compound; symmetry; functional; bulk modulus [GPa]
tetragonal CuFe₃Pt₄; P4/mmm, #123; DFT-r2SCAN; 218
rhombohedral As₃Sn₄; R3̄m, #166; r2SCAN+rVV10; 55
Gd3Co4Ge4; Immm; DFT-r2SCAN; 104
orthorhombic Bi₂LiPd₂; Immm, #71; DFT-r2SCAN; 85
orthorhombic FePZr; Pnma, #62; DFT-r2SCAN; 158
Ti2Ge3; Cmce; DFT-r2SCAN; 117
Ni7GeAs2; I4/mmm; DFT-r2SCAN; 184
monoclinic MgSi; P2₁/m, #11; DFT (LDA); 65
triclinic Cd₁₆Hg₇RhS₈Se₁₆; P1, #1; r2SCAN+rVV10; 57
tetragonal Ba₄Mo₃O₁₀; I4/mmm, #139; r2SCAN+U; 140
trigonal Hf₆N; P3̄1m, #162; r2SCAN+rVV10; 135
monoclinic SSb₂; P2₁/m, #11; r2SCAN+D4; 17
triclinic Na₂S₂O₇ (sodium pyrosulphate); P1̄, #2; DFT-r2SCAN; 32
Ni15Zn4Ge; P4/mmm; DFT-r2SCAN; 197
orthorhombic OSnTi₃; Cmcm, #63; DFT (LDA); 158
orthorhombic Al₂Si₂Sr₃; Immm, #71; DFT-r2SCAN; 46